First-principles data

formula  space group  theory  450 nm reflectance [%]  550 nm reflectance [%]  633 nm reflectance [%]  650 nm reflectance [%]
La2Cu  I4/mmm  r²SCAN  58  63  63  62
ordered Mg$_{0.5}$Zn$_{2.5}$Ni$_{2}$  P4/mmm, no. 123  r²SCAN  44  55  63  64
Pd5 Rh1 Sn2  Pbam, no. 55  r²SCAN  62  64  68  68
Ag3 Ba2 Sn1  Fmmm, no. 69  r²SCAN  46  61  63  62
Al4 Cu3 Ga1 La2  P$\bar{4}$m2, no. 115  r²SCAN  57  53  53  52
Y4SiS3  Pm-3m  r²SCAN  27  28  32  33
Hf3 N6 Sc1 Zr2  C2/m, no. 12  r²SCAN  71  88  90  91
Zr3PdPt2ZnAl2  Amm2  r²SCAN  52  58  60  60
Bi2 Ca1 Pd9  P4/mmm, no. 123  r²SCAN  61  64  62  62
Co1 Hf1 Ta1  Ima2, no. 46  r²SCAN  55  59  61  61
Cu2 Ge1 Ta1  P4/mmm, no. 123  r²SCAN  46  47  45  45
Cu2 Dy1 Ge2  I4/mmm, no. 139  r²SCAN  48  47  51  53